Calculated properties

r2SCAN+rVV10 run on NaLiPtGa(100) slab (space group F-43m) finished: work function Φ = 2.9 eV
HSE06 defect energies in mass action run on aluminum-doped 4H-SiC with a doping concentration of 10^18.4 cm⁻³, annealed at 1200 °C after growth at 1700 °C, an anion share of 1 and a hydrogen pressure of 10^−1 bar (remark: hydrogen from H2 or its compound with the anion, whichever gives it the lower chemical potential) finished: base-10 logarithm of the hole concentration per cm³ = 17.34, log10 of the compensating charge concentration in cm⁻³ = 12.83, chemical-potential supersaturation = -0.918 eV
r2SCAN+rVV10 run on indium antimonate (InSbO4) (space group P21/c) finished: volume = 12 A^3/atom
PBE run on Zr2Mo3Re (space group R-3m) finished: crystallographic density Dx = 10.00 g cm⁻³, cohesive energy of the solid = 6.73 eV/atom, total DOS at the Fermi energy = 0.58 per eV per atom